Calculations on an argon interstitial defect in zinc-blende BP (F-43m) with DD-RSH-CAM yield a r_min(Ar–B), charge state q = +1 of 1.81 Å and a r_min(Ar–B), charge state q = 0 of 1.90 Å.